At the optB88-vdW//rev-vdW-DF2 level, the Langmuir–Hinshelwood step SiH₄* + F* → SiH₃* + HF* on the Si-terminated (101̄1) plane of hexagonal-phase MoSi₂ (remark: not checked against measurements) shows a ΔrE for separately adsorbed species of 0.64 eV. At the LDA on r²SCAN+rVV10 geometries level, (001)-oriented polar orthorhombic Hf₀.₅Zr₀.₅O₂ (space group Pca2_1) between short-circuited (110)-oriented molybdenum electrodes (8 cation planes thick, ordered alloy, bcc Mo strained to fit the film, abrupt single-domain model, polarization counted from cubic fluorite, polarized from bottom to top, with one O vacancy in the outermost layer at the bottom interface, one per 79 Å², neutral cell) (remark: not checked against measurements) shows an energy of vacancy formation (uncorrected, O₂ reservoir at 0 K) of 4.65 eV. At the scalar-relativistic CCSD(T) level, an isolated pair of neutral Zn and Re atoms (lowest electronic state found, head-on collision, by centre-of-mass energy) (remark: not checked against measurements; lacks spin-orbit coupling, which matters here; less sure, as one determinant describes the pair poorly) shows a distance of closest approach at 30 eV of 1.395 Å. At the LAK on r²SCAN geometries level, Be-doped GaN (P63mc, 6.25% of Ga sites substituted, 2.7×10²¹ cm⁻³) (neutral dopants in a periodic supercell, undoped r2SCAN lattice parameters, without SOC) (remark: not checked against measurements; the Fermi level is uncertain) shows a Fermi level position below the valence band maximum of 0.233 eV and an energy difference between the conduction band edge and the Fermi level (Ec − EF) of 2.960 eV. According to LAK + Landauer transport, Al-site Mo in the Σ5 (310)/[001] symmetric tilt GB of NiAl with the CsCl structure (solute concentration per unit boundary area: 1.29 nm⁻²) (remark: the same calculation in r2SCAN missed its lab check on pure metals' clean boundaries; may not be converged) has a ΔγGB (specific resistance change from the clean GB) of 0.245 fΩ m², a specific resistance of 0.840 fΩ m², a ⟨R⟩, average electron reflection probability of 45.6 % and a Landauer G/A of 0.5430 ×10¹⁵ S/m². According to rev-vdW-DF2, B in place of one Nb atom 4.1 Å below the Si-terminated NbSi2(10-12) surface (B relaxes off the site) (remark: metastable, as the impurity lies lower away from the site) has a perpendicular height of boron measured from the outermost atoms of the clean surface of -3.70 Å, a B displacement from the ideal lattice site of 1.29 Å, a r(B–nearest Si) of 2.01 Å, a r(B–nearest Nb) of 2.38 Å, an AIM atomic charge q_B of -0.97 e and a largest shift in a host atom's position of 0.42 Å. According to DD-PBE0 on HSE06 geometries, a missing O atom in argutite (GeO₂) (charge +1, spin 1/2, about C2v symmetry, nucleus: Ge with 5 O at 1.78 to 1.85 Å, 3.7 Å from the atom with the most spin) (remark: this charge is never the stable one) has a nuclear quadrupole coupling constant CQ of ⁷³Ge of -25.1 MHz and a spin density integrated over the atom's Voronoi cell of 0.059 electrons. At the DFT (r2SCAN) level, Sn on Ti's site in rutile TiO2 in P42/mnm shows a Bader charge of the Sn atom in charge state 0 of 2.65 e. At the DFT (PBEsol) level, the band of the Si-Si stretch of Si bonded to three C and Si (mixed with the motion of the slab's own bonds; one mode per cell) at the reacting site after the step Si-H* + SiMe3Cl → Si-SiMe3* + HCl on H-passivated Si(100)-2×1 surface made up of H–Si–Si–H dimers (cell area 1.2 nm²) (remark: the product may have lower forms; less sure, as it couples to atoms that were held) shows a harmonic vibrational frequency of 428 cm⁻¹. According to scalar-relativistic r²SCAN, an isolated pair of neutral Br and Bi atoms (lowest electronic state found, positive if the Bi end is positive) has a dipole moment function μ(R) at R = 1.4 Å of -2.25 D, a dipole moment function μ(R) at R = 1.5 Å of -2.19 D, a dipole moment function μ(R) at R = 1.6 Å of -2.00 D, a dipole moment function μ(R) at R = 1.8 Å of -1.34 D, a dipole moment function μ(R) at R = 2 Å of -0.43 D and a dipole moment function μ(R) at R = 2.2 Å of 0.60 D. According to rev-vdW-DF2, the band of the C-H stretch of CH bonded to two C and Ru (5 modes per cell) at the reacting site after the step O-H* + RuCp2 → O-Ru(C5H5)* + CpH on α-cristobalite SiO₂(101) surface with 4.9 single silanol groups per nm² (cell area 1.6 nm²) (remark: such values missed their lab check in r2SCAN+rVV10; the product may have lower forms) has a mean harmonic wavenumber weighted by IR intensity of 3124 cm⁻¹. According to r²SCAN+rVV10, a surface Ru atom (bonded to 9 Ru, and to Cl of the adsorbate; level with the adsorbate-free surface's top heavy atom) beside intact adsorbed SiMe3Cl on bare Ru(0001) (coverage 0.99 per nm²) (remark: at best metastable, as a reacted form is lower) has a Ru-Ru bond length (min) of 2.60 Å, a maximum Ru–Ru bond length of 2.73 Å and a length of the Ru-Cl bond to the adsorbed species of 2.54 Å.